First-principles data

With WC, we obtain for iodine replacing selenium (next to 3 Cr and 1 Ni) in InCr4NiSe8 in I-4m2, tetragonal (1 out of 16) (remark: doubtful) a DOS within ~0.4 eV of EF of 0.380 states/eV per atom, a spin polarisation in the vicinity of the Fermi level of 73.21 %, a M_tot per cell of 22.8 μB and a largest single-site spin moment (m_max) of 3.010 μB.